According to HSE06 on a learned potential's paths, Ca vacancy hopping in NbAl$_{3}$Ca$_{3}$Si$_{2}$O$_{14}$ (P321, No. 150) (ion charge: 2, path: the easiest) has a migration barrier of 1.74 eV. At the r2SCAN on a learned potential's paths level, B vacancy hopping in tetragonal MoB (path: the easiest) shows a migration barrier of 1.02 eV. At the RPA+ on r2SCAN's orbitals level, Li migration by the interstitial mechanism in MoS2 (bulk 2H, charge +1) (remark: this method missed its lab check) shows a migration barrier (within the (0 0 1) plane) of 0.54 eV. At the DFT (r2SCAN) level, Ge migration by the interstitial mechanism in TiO2 (I41/amd) (anatase, charge +4) shows a migration barrier (in all three dimensions) of 1.33 eV. At the r2SCAN on a learned potential's paths level, O vacancy hopping in rhombohedral TiBaO$_{3}$ (ion charge: -2, path: the easiest) shows a migration barrier of 0.60 eV. At the hybrid DFT (HSE06) level, N migration by the vacancy mechanism in AlN (wurtzite, charge +3) (remark: not checked against measurements) shows a migration barrier (one hop, over the second shortest distance, 3.11 Å) of 3.14 eV. According to RPA+ on HSE06's orbitals, interstitial Mg (Mg$_{\mathrm{i}}$) diffusion in ZrO$_{2}$ (monoclinic, 2+ charge state) (remark: this method missed its lab check) has a migration barrier (in all three dimensions) of 2.61 eV. According to hybrid DFT (HSE06), interstitial F (F$_{\mathrm{i}}$) diffusion in AlLaO$_{3}$ (R$\bar{3}$c, No. 167) (rhombohedral, 1- charge state) has a migration barrier (in all three dimensions) of 0.74 eV. At the RPA+ on r2SCAN's orbitals level, interstitial Ti (Ti$_{\mathrm{i}}$) diffusion in Y$_{2}$O$_{3}$ (bixbyite, 2+ charge state, unpaired electrons: 2) (remark: this method missed its lab check) shows a migration barrier (in all three dimensions) of 2.04 eV. At the DFT (r2SCAN) level, Pd migration by the interstitial mechanism in C (Fd-3m) (diamond-cubic, charge 0) shows a migration barrier (in all three dimensions) of 4.06 eV. At the r2SCAN on a learned potential's paths level, B vacancy hopping in Zn$_{2}$Rh$_{2}$LaB (P4/mmm, No. 123) (path: the easiest) shows a migration barrier of 2.19 eV. According to HSE06 on a learned potential's paths, interstitial Li (Li$_{\mathrm{i}}$) diffusion in M-Ta$_{3}$LiO$_{8}$ (ion charge: 1, path: the easiest) has a migration barrier of 0.47 eV. According to HSE06 on a learned potential's paths, Mg vacancy hopping in anti-bixbyite Mg$_{3}$N$_{2}$ (ion charge: 2, path: the easiest) has a migration barrier of 0.86 eV. At the DFT (r2SCAN) level, interstitial Au (Au$_{\mathrm{i}}$) diffusion in ordered Si$_{0.5}$Ge$_{0.5}$ (ordered zinc-blende, 1+ charge state) shows a migration barrier (in all three dimensions) of 0.41 eV. According to HSE06 on a learned potential's paths, Se vacancy hopping in paraguanajuatite (Bi$_{2}$Se$_{3}$) (ion charge: -2, path: the easiest) has a migration barrier of 1.11 eV. According to DFT (r2SCAN), migration of the Ge$_{\mathrm{Si}}$–V$_{\mathrm{Si}}$ pair in Si (Fd$\bar{3}$m, No. 227) (diamond-cubic, neutral charge state) has a migration barrier (in all three dimensions) of 0.56 eV and a top of the highest hop in which the guest moves of 0.38 eV. At the HSE06 on a learned potential's paths level, Zn vacancy hopping in defect chalcopyrite In$_{2}$ZnTe$_{4}$ (ion charge: 2, path: the easiest) shows a migration barrier of 1.31 eV. At the RPA+ on HSE06's orbitals level, Zn migration by the interstitial mechanism in Al2O3 (θ-phase, charge +2) (remark: this method missed its lab check) shows a migration barrier (along [0 1 0]) of 0.94 eV. According to DFT (r2SCAN), migration of the P$_{\mathrm{As}}$–V$_{\mathrm{As}}$ pair in AlAs (F$\bar{4}$3m, No. 216) (zinc-blende, 1- charge state) has a migration barrier (in all three dimensions) of 2.57 eV and a top of the highest hop in which the guest moves of 2.57 eV. At the DFT (r2SCAN) level, interstitial Ni (Ni$_{\mathrm{i}}$) diffusion in HfO$_{2}$ (monoclinic, neutral charge state) (remark: this method missed its lab check) shows a migration barrier (within the (1 0 0) plane) of 1.83 eV. At the hybrid DFT (HSE06) level, B migration by the interstitial mechanism in LiTaO3 (rhombohedral, charge +3) (remark: this method missed its lab check) shows a migration barrier (along [1 2 -1]) of 1.21 eV. At the RPA+ on HSE06's orbitals level, interstitial Hf (Hf$_{\mathrm{i}}$) diffusion in GaP (zinc-blende, 4+ charge state) shows a migration barrier (in all three dimensions) of 2.40 eV. At the CCSD(T) embedded in RPA+ level, Cs vacancy hopping in CsF (rock-salt, 1- charge state) shows a migration barrier (one hop, over the shortest distance, 4.25 Å) of 0.72 eV. According to HSE06 on a learned potential's paths, Sr migration by the vacancy mechanism in SrRu2O6 (P-31m) (charge: 2, path: the easiest) has a migration barrier of 2.22 eV. At the RPA+ on r2SCAN's orbitals level, interstitial H (H$_{\mathrm{i}}$) diffusion in WSe$_{2}$ (bulk 2H, 1+ charge state) (remark: this method missed its lab check) shows a migration barrier (within the (0 0 1) plane) of 1.02 eV. According to hybrid DFT (HSE06), interstitial P (P$_{\mathrm{i}}$) diffusion in GaSb (zinc-blende, 1+ charge state) has a migration barrier (in all three dimensions) of 0.71 eV. At the hybrid DFT (HSE06) level, interstitial N (N$_{\mathrm{i}}$) diffusion in ZnGaInO$_{4}$ (ordered crystalline, 3+ charge state) (remark: this method missed its lab check) shows a migration barrier (along [0 1 0]) of 1.07 eV. At the RPA+ on r2SCAN's orbitals level, interstitial N (N$_{\mathrm{i}}$) diffusion in CdTe (zinc-blende, neutral charge state, unpaired electrons: 1) (remark: The search reached its limit of time before it had tried every likely hop, so a lower path is likelier than usual; this method missed its lab check) shows a migration barrier (in all three dimensions) of 0.92 eV. According to DFT (r2SCAN), migration of the Pd$_{\mathrm{Zr}}$–V$_{\mathrm{Zr}}$ pair in ZrN (Fm$\bar{3}$m, No. 225) (rock-salt) has a migration barrier (in all three dimensions) of 2.85 eV. At the DFT (r2SCAN) level, interstitial Br (Br$_{\mathrm{i}}$) diffusion in BN (F$\bar{4}$3m, No. 216) (zinc-blende, 1- charge state) shows a migration barrier (in all three dimensions) of 4.20 eV. At the hybrid DFT (HSE06) level, migration of the Sn$_{\mathrm{Si}}$–V$_{\mathrm{Si}}$ pair in SiC (4H, 2- charge state, unpaired electrons: 2) (remark: this method missed its lab check) shows a migration barrier (within the (0 0 1) plane) of 2.95 eV. At the DFT (r2SCAN) level, Sn migration by the vacancy mechanism in Pt (Fm-3m) (fcc, on Pt's site, paired with a vacancy of Pt) shows a migration barrier (in all three dimensions) of 1.26 eV, a top of the highest hop in which the guest moves of 0.73 eV, an activation energy of diffusion of 1.67 eV, a vacancy formation energy of 0.58 eV and a solute-vacancy binding energy (positive if they attract) of 0.17 eV.